First-principles data

formula  space group  system  theory  remark  result
CaC<sub>2</sub>N<sub>2</sub>Se<sub>2</sub>  C2/c, monoclinic  +3.6% uniaxial deformation along [010]  PBEsol  -  energy relative to the unstrained cell 2.281 meV/atom; uniaxial stress, positive in tension 1.102 GPa
Ag<sub>2</sub>SiS<sub>3</sub>  Cc, monoclinic  -2% uniaxial deformation along [010]  r2SCAN  -  energy relative to the unstrained cell 1.543 meV/atom; uniaxial stress, positive in tension -1.117 GPa
InS  Pnnm, orthorhombic  +0.8% (001) biaxial strain  PBEsol  doubtful: it relaxed to a cell whose proportions differ from the given one's by over 8%  energy relative to the unstrained cell 0.686 meV/atom; mean in-plane stress, positive in tension 0.721 GPa
Li2InAlSeS3  P1  -0.8% biaxial strain in the (001) plane  PET-MAD-S 1.6 (machine-learned potential)  -  energy relative to the unstrained cell 0.400 meV/atom; mean in-plane stress, positive in tension -0.366 GPa
Cd<sub>6</sub>Te<sub>5</sub>Se  Cm, monoclinic  (010)-plane biaxial strain: +2.25%, cell clamped out of plane  PBEsol  -  energy relative to the unstrained cell 9.528 meV/atom; mean in-plane stress, positive in tension 1.954 GPa
monoclinic Cu₂ZnGeS₃Te  Cm  +3% shear deformation between [001] and [010]  LDA  -  energy relative to the unstrained cell 2.120 meV/atom; shear stress 1.156 GPa
hexagonal LiO  P6<sub>3</sub>/mmc, hexagonal  +1.6% (10-10) biaxial strain  PET-MAD-S 1.6 (machine-learned potential)  -  energy relative to the unstrained cell 2.326 meV/atom; mean in-plane stress, positive in tension 2.852 GPa
Zn<sub>2</sub>GeTe<sub>4</sub>  I-42m, tetragonal  +0.75% uniaxial deformation along [100]  r2SCAN  -  energy relative to the unstrained cell 0.184 meV/atom; uniaxial stress, positive in tension 0.255 GPa
HfRuI<sub>6</sub>  P-31m, trigonal  -1.5% (0001) biaxial strain  r2SCAN+D3(BJ)  -  energy relative to the unstrained cell 1.347 meV/atom; mean in-plane stress, positive in tension -0.420 GPa
BaNb2O6  C2/m  -1.6% uniaxial strain along [001]  r2SCAN  -  energy relative to the unstrained cell 1.709 meV/atom; uniaxial stress, positive in tension -2.234 GPa
HfTi<sub>2</sub>SiC<sub>4</sub>  P3m1, trigonal  -0.8% (0001) biaxial strain  TM  -  energy relative to the unstrained cell 1.238 meV/atom; mean in-plane stress, positive in tension -1.890 GPa
delafossite AgAlO2  R-3m  -1.5% biaxial strain in the (10-10) plane  PET-MAD-S 1.6 (machine-learned potential)  -  energy relative to the unstrained cell 6.550 meV/atom; mean in-plane stress, positive in tension -6.598 GPa
VP<sub>2</sub>  C2/m, monoclinic  -1.6% uniaxial deformation along [001]  PET-MAD-S 1.6 (machine-learned potential)  -  energy relative to the unstrained cell 3.126 meV/atom; uniaxial stress, positive in tension -4.597 GPa
In<sub>2</sub>SnS  I-42d, tetragonal  (001)-plane biaxial strain: +1.5%, cell clamped out of plane  HSE06  -  energy relative to the unstrained cell 4.627 meV/atom; mean in-plane stress, positive in tension 1.449 GPa
In<sub>2</sub>SnBi<sub>2</sub>  C2/m, monoclinic  -1% (100) biaxial strain  PET-MAD-S 1.6 (machine-learned potential)  doubtful: it relaxed to a cell whose proportions differ from the given one's by over 8%  energy relative to the unstrained cell 0.020 meV/atom; mean in-plane stress, positive in tension 0.005 GPa
In<sub>3</sub>AlAs<sub>4</sub>  R3m, rhombohedral  +1.6% uniaxial deformation along [11-20]  r2SCAN  -  energy relative to the unstrained cell 1.787 meV/atom; uniaxial stress, positive in tension 1.316 GPa
AlGaTe<sub>3</sub>  Cc, monoclinic  +2% (100) biaxial strain  PBEsol  -  energy relative to the unstrained cell 4.335 meV/atom; mean in-plane stress, positive in tension 1.038 GPa
ScAlN<sub>2</sub>  Pmmn, orthorhombic  +3% uniaxial deformation along [100]  PBEsol  -  energy relative to the unstrained cell 11.95 meV/atom; uniaxial stress, positive in tension 12.90 GPa
WC-type HfS  P-6m2, hexagonal  -2.4% (11-20) biaxial strain  PET-MAD-S 1.6 (machine-learned potential)  -  energy relative to the unstrained cell 20.02 meV/atom; mean in-plane stress, positive in tension -8.081 GPa
Na<sub>3</sub>AuO  Pm-3m, cubic  +1% (001) biaxial strain  MACE-MPA-0 (machine-learned potential)  -  energy relative to the unstrained cell 0.903 meV/atom; mean in-plane stress, positive in tension 0.702 GPa
α-Bi<sub>2</sub>SeO<sub>5</sub>  -  +3% (001) biaxial strain  SevenNet-l3i5+D3(BJ) (machine-learned potential)  -  energy relative to the unstrained cell 6.096 meV/atom; mean in-plane stress, positive in tension 1.863 GPa
β-WO<sub>3</sub>  Pbcn, orthorhombic  +0.5% uniaxial deformation along [100]  PBEsol  -  energy relative to the unstrained cell -0.003 meV/atom; uniaxial stress, positive in tension 0.072 GPa
wurtzite BP  -  +1% uniaxial deformation along [11-20]  GFN1-xTB (tight binding)  -  energy relative to the unstrained cell 1.248 meV/atom; uniaxial stress, positive in tension 3.324 GPa
L12 Ni<sub>3</sub>Ge  -  ε = +1.6% along [111], all other strain components zero  PET-OMat-S (machine-learned potential)  -  energy relative to the unstrained cell 2.903 meV/atom; uniaxial stress, positive in tension 5.019 GPa